Calculated properties

At the scalar-relativistic CCSD(T) level, an isolated pair of neutral B and Ba atoms (lowest electronic state found, classical scattering by the repulsive part of the potential, by centre-of-mass energy) (remark: not checked against measurements) shows a σMT(E = 100 eV) of 3.04 Å², a σMT(E = 300 eV) of 1.63 Å², a σMT(E = 1000 eV) of 0.739 Å² and a σMT(E = 3000 eV) of 0.310 Å².

At the r²SCAN level, C-doped Σ3 (111)[11̄0] symmetric tilt grain boundary in bcc Mo (most stable solute configuration, Γ = 1/0.69 atoms/nm²) shows a minimum C-Mo distance from the solute of 2.11 Å, a Bader charge of the C solute of -1.49 e and a V_Vor(C solute) of 10.4 Å3.

At the a collision-limit estimate on ωB97M(2)//PBE0-D3(BJ) level, the gas-phase reaction Zr(OH)2 → Zr(OH) + OH (remark: not checked against measurements; a ground state's spin is unsure) shows an upper-limit estimate of log10(k∞ / s⁻¹) at T = 200 °C of -41.5, an upper-limit estimate of log10(k∞ / s⁻¹) at T = 300 °C of -31.3 and an upper-limit estimate of log10(k∞ / s⁻¹) at T = 400 °C of -24.1.

At the DD-PBE0 + transition-state theory with r2SCAN prefactors level, H interstitial in 3:2:1 (In:Ga:Zn) amorphous In-Ga-Zn oxide (site-averaged value) (remark: a learned potential made the glass; not checked against measurements; in r2SCAN it would probably ionise first at some sites) shows a common logarithm of the jump frequency in s⁻¹ for the lowest-barrier H migration step among metal cations, charge state -1, at 100 °C of 2.9, a common logarithm of the jump frequency in s⁻¹ for the lowest-barrier H migration step among metal cations, charge state -1, at 250 °C of 5.8 and a common logarithm of the jump frequency in s⁻¹ for the lowest-barrier H migration step among metal cations, charge state -1, at 400 °C of 7.4.